DFT results

crystal & space group & theory & reflectance at 450 nm [%] & reflectance at 550 nm [%] & reflectance at 633 nm [%] & reflectance at 650 nm [%] \\
\hline
Ca2Cu5Zn4 & Fmmm & r2SCAN meta-GGA & 60 & 71 & 74 & 74 \\